{"compound": "a-InGaZnO₄ at a low density of 5.24 g/cm³", "system": "O atom (neighbours Zn at 1.86 Å (which has 3 O), Zn at 1.89 Å (4 O), In at 2.05 Å (5 O)), defect-free, quenched sample 8, 1 eV broadening, energy scale calibrated to ZnO's measured peak", "method": "LAK with a full core hole on r2SCAN geometries", "remark": "such values missed their lab check; a learned potential made the glass", "onset of the O K-edge absorption (where the cross-section reaches 0.25 Mb) [eV]": 531.52, "centroid of the O K-edge absorption (over 528 to 548 eV) [eV]": 538.28, "peak energy of the O K-edge absorption (1st of 4 peaks) [eV]": 532.8, "peak energy of the O K-edge absorption (2nd of 4 peaks) [eV]": 537.0, "peak energy of the O K-edge absorption (3rd of 4 peaks) [eV]": 539.9, "peak energy of the O K-edge absorption (4th of 4 peaks) [eV]": 545.1}
{"compound": "amorphous In-Ga-Zn-O (In:Ga:Zn = 3:2:1)", "system": "mean spectrum of 8 random O atoms, defect-free, quenched sample 1, 1 eV broadening, energy scale calibrated to ZnO's measured peak", "method": "LAK with a full core hole on r2SCAN geometries", "remark": "such values missed their lab check; a learned potential made the glass", "onset of the O K-edge absorption (where the cross-section reaches 0.25 Mb) [eV]": 531.54, "centroid of the O K-edge absorption (over 528 to 548 eV) [eV]": 538.48, "peak energy of the O K-edge absorption (1st of 2 peaks) [eV]": 533.6, "peak energy of the O K-edge absorption (2nd of 2 peaks) [eV]": 536.5}
{"compound": "amorphous indium zinc oxide with an atomic In:Zn ratio of 5:1", "system": "O atom (neighbours In at 2.08 Å (which has 5 O), In at 2.12 Å (5 O), In at 2.24 Å (6 O), In at 2.27 Å (6 O); 3.43 Å from the defect) at an O vacancy (charge +2; the missing O was bonded to 4 In; nearest metals In at 2.3 Å, In at 2.5 Å, In at 2.6 Å, In at 2.7 Å and Zn at 3.2 Å), 1 eV broadening, energy scale calibrated to ZnO's measured peak", "method": "LAK with a full core hole on r2SCAN geometries", "remark": "such values missed their lab check; a learned potential made the glass", "onset of the O K-edge absorption (where the cross-section reaches 0.25 Mb) [eV]": 531.12, "centroid of the O K-edge absorption (over 528 to 548 eV) [eV]": 538.37, "peak energy of the O K-edge absorption (1st of 3 peaks) [eV]": 533.1, "peak energy of the O K-edge absorption (2nd of 3 peaks) [eV]": 538.8, "peak energy of the O K-edge absorption (3rd of 3 peaks) [eV]": 541.4}
{"compound": "amorphous In-Ga-Zn-O (In:Ga:Zn = 2:1:3)", "system": "O atom (neighbours Ga at 1.91 Å (which has 4 O), Zn at 1.96 Å (4 O), Zn at 2.04 Å (4 O), Zn at 2.07 Å (4 O); 2.21 Å from the defect) at an O vacancy (charge +2; the missing O was bonded to 2 Ga and 2 Zn; nearest metals Ga at 2.1 Å, Zn at 2.2 Å, Zn at 2.4 Å, Ga at 2.4 Å and Zn at 3.2 Å), 1 eV broadening, energy scale calibrated to ZnO's measured peak", "method": "r2SCAN with a full core hole", "remark": "such values missed their lab check; a learned potential made the glass", "onset of the O K-edge absorption (where the cross-section reaches 0.25 Mb) [eV]": 532.00, "centroid of the O K-edge absorption (over 528 to 548 eV) [eV]": 539.00, "peak energy of the O K-edge absorption (1st of 3 peaks) [eV]": 533.6, "peak energy of the O K-edge absorption (2nd of 3 peaks) [eV]": 537.5, "peak energy of the O K-edge absorption (3rd of 3 peaks) [eV]": 544.3}
{"compound": "amorphous In-Ga-Zn-O (In:Ga:Zn = 2:3:1)", "system": "O atom (neighbours Ga at 1.91 Å (which has 5 O), Zn at 1.95 Å (4 O), Zn at 1.98 Å (4 O), In at 2.20 Å (6 O)), defect-free, quenched sample 3, 1 eV broadening, energy scale calibrated to ZnO's measured peak", "method": "r2SCAN with a full core hole", "remark": "such values missed their lab check; a learned potential made the glass", "onset of the O K-edge absorption (where the cross-section reaches 0.25 Mb) [eV]": 532.77, "centroid of the O K-edge absorption (over 528 to 548 eV) [eV]": 538.59, "peak energy of the O K-edge absorption (the only peak) [eV]": 535.5}
{"compound": "amorphous indium zinc oxide with an atomic In:Zn ratio of 1:1", "system": "O atom (neighbours In at 2.05 Å (which has 5 O), In at 2.09 Å (5 O), In at 2.21 Å (6 O)), defect-free, quenched sample 7, 1 eV broadening, energy scale calibrated to ZnO's measured peak", "method": "LAK with a full core hole on r2SCAN geometries", "remark": "such values missed their lab check; a learned potential made the glass", "onset of the O K-edge absorption (where the cross-section reaches 0.25 Mb) [eV]": 530.89, "centroid of the O K-edge absorption (over 528 to 548 eV) [eV]": 538.24, "peak energy of the O K-edge absorption (1st of 4 peaks) [eV]": 533.7, "peak energy of the O K-edge absorption (2nd of 4 peaks) [eV]": 536.7, "peak energy of the O K-edge absorption (3rd of 4 peaks) [eV]": 538.9, "peak energy of the O K-edge absorption (4th of 4 peaks) [eV]": 545.2}
{"compound": "amorphous In-Zn oxide (In:Zn = 1:2)", "system": "O atom (neighbours Zn at 2.00 Å (which has 4 O), Zn at 2.03 Å (5 O), In at 2.13 Å (5 O), In at 2.19 Å (5 O)), defect-free, quenched sample 3, 1 eV broadening, energy scale calibrated to ZnO's measured peak", "method": "LAK with a full core hole on r2SCAN geometries", "remark": "such values missed their lab check; a learned potential made the glass", "onset of the O K-edge absorption (where the cross-section reaches 0.25 Mb) [eV]": 531.47, "centroid of the O K-edge absorption (over 528 to 548 eV) [eV]": 538.66, "peak energy of the O K-edge absorption (1st of 4 peaks) [eV]": 533.3, "peak energy of the O K-edge absorption (2nd of 4 peaks) [eV]": 539.0, "peak energy of the O K-edge absorption (3rd of 4 peaks) [eV]": 543.4, "peak energy of the O K-edge absorption (4th of 4 peaks) [eV]": 545.9}
{"compound": "amorphous gallium zinc oxide with an atomic Ga:Zn ratio of 1:5", "system": "O atom (neighbours Zn at 1.85 Å (which has 3 O), Zn at 1.94 Å (4 O), Zn at 1.95 Å (4 O)), defect-free, quenched sample 1, 1 eV broadening, energy scale calibrated to ZnO's measured peak", "method": "r2SCAN with half a core hole", "remark": "such values missed their lab check; a learned potential made the glass", "onset of the O K-edge absorption (where the cross-section reaches 0.25 Mb) [eV]": 531.23, "centroid of the O K-edge absorption (over 528 to 548 eV) [eV]": 538.67, "peak energy of the O K-edge absorption (1st of 3 peaks) [eV]": 534.5, "peak energy of the O K-edge absorption (2nd of 3 peaks) [eV]": 540.0, "peak energy of the O K-edge absorption (3rd of 3 peaks) [eV]": 544.2}
{"compound": "amorphous In-Ga-Zn-O (In:Ga:Zn = 10:1:1)", "system": "O atom (neighbours Zn at 1.92 Å (which has 4 O), In at 2.06 Å (5 O), In at 2.14 Å (6 O)), defect-free, quenched sample 3, rearranged to a lower form, 1 eV broadening, energy scale calibrated to ZnO's measured peak", "method": "r2SCAN with half a core hole", "remark": "such values missed their lab check; a learned potential made the glass", "onset of the O K-edge absorption (where the cross-section reaches 0.25 Mb) [eV]": 531.50, "centroid of the O K-edge absorption (over 528 to 548 eV) [eV]": 538.66, "peak energy of the O K-edge absorption (1st of 3 peaks) [eV]": 533.5, "peak energy of the O K-edge absorption (2nd of 3 peaks) [eV]": 539.3, "peak energy of the O K-edge absorption (3rd of 3 peaks) [eV]": 546.2}
{"compound": "amorphous In-Ga-Zn-O (In:Ga:Zn = 1:3:6)", "system": "O atom (of a hydroxyl; neighbours Zn at 2.05 Å (which has 4 O), Zn at 2.06 Å (4 O), Zn at 2.09 Å (4 O); H at 1.005 Å; 1.0 Å from the defect) at interstitial H (charge +1; as a hydroxyl; nearest metals Zn at 2.3 Å, Zn at 2.4 Å, Zn at 2.8 Å, Zn at 2.9 Å and In at 2.9 Å), 1 eV broadening, energy scale calibrated to ZnO's measured peak", "method": "r2SCAN with a full core hole", "remark": "such values missed their lab check; a learned potential made the glass", "onset of the O K-edge absorption (where the cross-section reaches 0.25 Mb) [eV]": 533.49, "centroid of the O K-edge absorption (over 528 to 548 eV) [eV]": 539.48, "peak energy of the O K-edge absorption (1st of 3 peaks) [eV]": 537.1, "peak energy of the O K-edge absorption (2nd of 3 peaks) [eV]": 539.2, "peak energy of the O K-edge absorption (3rd of 3 peaks) [eV]": 546.1}
{"compound": "amorphous Ga-Zn oxide (Ga:Zn = 2:1)", "system": "O atom (neighbours Ga at 1.83 Å (which has 5 O), Ga at 1.85 Å (4 O), Zn at 1.99 Å (4 O)), defect-free, quenched sample 4, 1 eV broadening, energy scale calibrated to ZnO's measured peak", "method": "LAK with a full core hole on r2SCAN geometries", "remark": "such values missed their lab check; a learned potential made the glass", "onset of the O K-edge absorption (where the cross-section reaches 0.25 Mb) [eV]": 532.14, "centroid of the O K-edge absorption (over 528 to 548 eV) [eV]": 539.02, "peak energy of the O K-edge absorption (1st of 3 peaks) [eV]": 533.4, "peak energy of the O K-edge absorption (2nd of 3 peaks) [eV]": 538.4, "peak energy of the O K-edge absorption (3rd of 3 peaks) [eV]": 545.3}
{"compound": "amorphous In-Ga oxide (In:Ga = 1:5)", "system": "O atom (neighbours Ga at 1.84 Å (which has 4 O), Ga at 1.93 Å (6 O), Ga at 1.93 Å (5 O); 3.26 Å from the defect) at an O vacancy (charge 0; the missing O was bonded to 1 In and 3 Ga; nearest metals Ga at 1.3 Å, In at 2.2 Å, Ga at 2.4 Å, Ga at 3.0 Å and In at 3.5 Å), 1 eV broadening, energy scale calibrated to ZnO's measured peak", "method": "LAK with a full core hole on r2SCAN geometries", "remark": "such values missed their lab check; a learned potential made the glass", "onset of the O K-edge absorption (where the cross-section reaches 0.25 Mb) [eV]": 532.57, "centroid of the O K-edge absorption (over 528 to 548 eV) [eV]": 538.96, "peak energy of the O K-edge absorption (1st of 3 peaks) [eV]": 534.9, "peak energy of the O K-edge absorption (2nd of 3 peaks) [eV]": 536.6, "peak energy of the O K-edge absorption (3rd of 3 peaks) [eV]": 542.3}